Calculated properties

SCAN run on ordered Al₀.₇₅Ga₀.₂₅N [Pm3̄m] finished: lowest photon energy hν with α ≥ 10 μm⁻¹ = 6.056 eV, R(589 nm) = 15.85 %, RI at 589 nm = 2.323, imaginary refractive index (589 nm) = 0.000, RI at 193 nm = 3.111, imaginary refractive index (193 nm) = 0.296
r2SCAN meta-GGA run on Ba₂HfSTe₂Se [Immm], -0.8% biaxial strain in the (010) plane finished: volume per atom = 32.2 Å³/atom
r2SCAN meta-GGA run on AlPSSe₃ [P1] finished: calculated minimum vertical band gap = 2.070 eV
CHGNet 0.3.0+D3(BJ) (machine-learned potential) run on InGaSSe [R3m], -0.8% biaxial strain in the (0001) plane finished: ΔE vs. the undeformed cell = 0.549 meV/atom, average in-plane normal stress (+ tensile, − compressive) = -0.470 GPa
r²SCAN+D3(BJ) run on AsS [P6₃mc] finished: near-Fermi-level density of states (DOS, window half-width ≈ 0.2 eV) = 0.782 states/eV per atom, average Fermi velocity = 3.853 10⁵ m/s, relative total energy (C2/c phase taken as zero) = 611.8 meV/atom
r2SCAN meta-GGA run on Pt₂Ni₃Al₅ [P2/m], +1.2% uniaxial strain along [001] finished: cell parameter a = 6.505 Å, lattice parameter b = 2.971 Å, lattice parameter c = 6.648 Å, D_calc = 9.064 g/cc, nearest-neighbor distance averaged over all atoms = 2.516 Å, minimum first-shell coordination distance d_min of Pt = 2.580 Å
PET-OMAD-S (machine-learned potential) run on Ba₄Hf₃O₁₀ [I4/mmm] finished: volume per atom = 15.2 Å³/atom
vdW-DF-C09 run on Rb₂PdS₂ [Cmc2₁] finished: volume per atom = 26.2 Å³/atom
r²SCAN+rVV10 run on ScGa2AlN4 [Pm], at 6 GPa (remark: doubtful) finished: mh* (harmonic average over directions) = 1.119 mₑ
HSEsol run on Mg₂FeO₄ [Cmmm], spins parallel finished: largest on-site spin moment = 2.045 Bohr magnetons
SevenNet-l3i5 (machine-learned potential) run on InPd₆Te [P4/mmm] finished: volume per atom = 16.9 Å³/atom
r2SCAN meta-GGA run on Sr₂InBi₅ [Cmmm], +6.75% shear strain between [100] and [010] finished: calculated Eg = 0.00 eV